sinoite (disilicon dinitride oxide), F-vacancy pair (F_O–V_Si), C1-symmetric defect with net charge -2 | PBEsol at r²SCAN's lattice | F–Si bond length at the defect: 1.589 Å